Calculated properties

HfNb8N9 (C2), middle pair
functional: DFT (r2SCAN)
minimum distance between the two hafnium atoms: 4.106 Å